Computed values

| crystal | system | method | nuclear quadrupole coupling constant of ¹¹B [MHz] | asymmetry parameter η | ∫(ρ↑ − ρ↓) dV over the atom's Voronoi cell [electrons] | atomic s spin population ρs (PAW sphere) [electrons] | Np↑ − Np↓ in the atom's PAW sphere [electrons] |
|---|---|---|---|---|---|---|---|
| cubic BN | substitutional C impurity at the B site next to a vacant N site, charge +1, spin 1/2, about C3v symmetry, nucleus: B with 4 N at 1.55 to 1.58 Å, 2.46 Å from the atom with the most spin, mean of 3 alike | HSE06 | 0.42 | 0.20 | 0.019 | 0.004 | 0.012 |